First-principles data

Q: What does HISS give for the (100) FeCoHfSi2 surface (No. 119) (7.5-Å-thick slab)?
A: The work function is 4.7 eV.

Task: estimate the HSE12s result for a two-dimensional structure of VSn2Se6 (No. 148) (number of layers: 2) (remark: not the ground state; doubtful).
Answer: work function 5.8 eV

Q: What does DFT (LDA) give for the (010) Sn5HgSe6 surface (No. 12) (6.3-Å-thick slab)?
A: The work function is 4.5 eV.

Q: What does DFT-PBEsol give for the (101) YScSn surface (No. 129) (7.7-Å-thick slab)?
A: The work function is 2.6 eV.

Task: estimate the MVS result for the (100) Sn2HgS3 surface (No. 139) (5.9-Å-thick slab).
Answer: work function 4.5 eV

Q: What does vdW-DF2 give for a (10-10) thin film of LaNi2Ga (~11 Å thick, indexed on the ordered crystal's axes, outermost La replaced by Lu)?
A: The work function is 3.6 eV.

Task: estimate the DFT-HSE06 result for the (100) Y8ZnAl2 surface (No. 12) (8.8-Å-thick slab).
Answer: work function 3.2 eV

Q: What does DFT-r2SCAN give for the (0001) Ti4Ir2Co surface (No. 166) (13.8-Å-thick slab)?
A: The work function is 3.0 eV.

Task: estimate the DFT-r2SCAN result for the (100) HfNiGe2 surface (No. 129) (5.7-Å-thick slab).
Answer: work function 4.5 eV

Task: estimate the DFT-PBEsol result for the (001) surface of Sc2SbSe (Pnma) (6.7 Å film).
Answer: work function 2.2 eV

Task: estimate the DFT-PBEsol result for the (110) surface of ZrTi4Co (P4/mmm) (4.2 Å film).
Answer: work function 4.0 eV

Q: What does MVS give for the (100) AuCuZn2 surface (No. 59) (11.0-Å-thick slab)?
A: The work function is 4.7 eV.

Q: What does DFT-r2SCAN give for the (10-10) surface of ZrTaAlC (P63mc) (5.5 Å film)?
A: The work function is 4.3 eV.

Task: estimate the EV93 result for the (11-20) AuCu3Sn2Bi2 surface (No. 156) (6.4-Å-thick slab).
Answer: work function 3.7 eV

Task: estimate the DFT-r2SCAN result for the (010) Au3In2Bi surface (No. 63) (3.8-Å-thick slab).
Answer: work function 4.0 eV

Task: estimate the DFT-PBEsol result for the (010) Sc2PtSn surface (No. 11) (6.6-Å-thick slab).
Answer: work function 3.8 eV

Q: What does DFT-HSE06 give for the (11-20) surface of Ti4CP2N (P-3m1) (7.8 Å film)?
A: The work function is 4.1 eV.

Task: estimate the vdW-DF-cx result for the (100) surface of Sr2Pt2Sn (C2/c) (9.8 Å film).
Answer: work function 2.8 eV

Task: estimate the DFT-HSE06 result for the (110) Fe7Ga3 surface (No. 12) (10.5-Å-thick slab).
Answer: work function 4.1 eV

Q: What does HISS give for a (010) thin film of CN (thickness t ≈ 11 Å)?
A: The work function is 4.3 eV.

Q: What does DFT-PBEsol give for the (010) surface of AgAu3Sn (C2/c) (14.8 Å film)?
A: The work function is 5.0 eV.

Task: estimate the DFT-HSE06 result for the (110) MgZrIrIn surface (No. 216) (4.6-Å-thick slab) (remark: doubtful: the k-mesh, or the interpolation on it, may be too coarse).
Answer: work function 3.8 eV

Q: What does DFT-PBEsol give for the (110) Ba2MgAu surface (No. 123) (8.5-Å-thick slab)?
A: The work function is 2.5 eV.

Q: What does DFT-PBEsol give for the (010) surface of W2TiVO8 (Imm2) (10.1 Å film) (remark: doubtful)?
A: The work function is 4.6 eV.

Task: estimate the r2SCAN+SOC result for the (001) CaIn2Ir4Sn4 surface (No. 121) (14.5-Å-thick slab).
Answer: work function 4.8 eV

Task: estimate the HISS result for the (001) Ag2ZnF5 surface (No. 63) (10.6-Å-thick slab).
Answer: work function 7.9 eV

Task: estimate the DFT-r2SCAN result for the (100) Cs3PtO4 surface (No. 139) (16.8-Å-thick slab).
Answer: work function 4.3 eV

Q: What does HISS give for the (10-10) surface of RuAl6Si2 (P-62m) (17.5 Å film)?
A: The work function is 3.9 eV.

Task: estimate the DFT (LDA) result for the (101) VIr2 surface (No. 141) (7.4-Å-thick slab).
Answer: work function 4.5 eV

Q: What does DFT-PBEsol give for the (100) NiAu2CuSn2 surface (No. 71) (7.9-Å-thick slab)?
A: The work function is 4.7 eV.

Q: What does DFT-r2SCAN give for the (101) Cs2Ga3 surface (No. 139) (11.6-Å-thick slab)?
A: The work function is 1.3 eV.

Task: estimate the DFT-r2SCAN result for the (100) surface of Pt4Ni3Sn (I4/mmm) (9.7 Å film) (remark: doubtful).
Answer: work function 4.9 eV